Computed values

Compound; Case; Method; Remark; Thermodynamic energy threshold E_thr at 0 K [eV]
dissociative attachment of a free electron to CH2CHO (gas phase, products C2H3⁻ and O); parent molecule: vinoxy radical; r2SCAN-D4//ωB97X-D3(BJ); not checked against measurements; 5.08